First-principles data

NdAgOS [P4/nmm] (face: (0 0 1)) was studied in r²SCAN, where its weighted surface energy of the Wulff shape equals 0.78 J/m^2, its Wulff shape flatness equals 1.22, its degree of elongation of the equilibrium particle shape equals 1, its sphericity of the equilibrium crystal shape equals 0.90, its E_f of a 5 nm nanoparticle equals -2.017 eV/atom and its {001} Wulff area fraction equals 5 %.